Task: estimate the PBEsol on HSE06 geometries result for a Si vacancy (charge +1; spin moment 1 μB; 2.1 Å into the Si from the interface; nearest its centre are Si at 1.3 Å, Si at 2.0 Å and O at 2.2 Å) in a stack of Si(001)–SiO2 interface subjected to a biaxial compression of 1.5% (remark: atoms' shifts narrowly missed their lab check; one small model of the interface).
Answer: defect-induced initial-state Si 2p CLS of a single atom at 3.5 Å from the centre of the defect 0.45 eV, defect-induced initial-state Si 2p CLS of a single atom at 3.6 Å from the centre of the defect 0.46 eV, defect-induced initial-state Si 2p CLS of a single atom at 3.7 Å from the centre of the defect 0.29 eV, defect-induced initial-state Si 2p CLS of a single atom at 3.8 Å from the centre of the defect 0.21 eV, defect-induced initial-state Si 2p CLS of a single atom at 3.9 Å from the centre of the defect 0.32 eV and defect-induced initial-state O 1s CLS of a single atom at 4.0 Å from the centre of the defect 0.21 eV